Simulation summary

Calculations on an O vacancy with added 2 H near the interface of amorphous Al2O3 on ZnO(11-20) (0.5 Å into the amorphous Al2O3 from interface 1) with DFT-r2SCAN (remark: one site in one model; one charge is only metastable; the same calculation in HSE06 missed its lab check) yield a transition level above valence band of ZnO (+2/0) of 2.36 eV.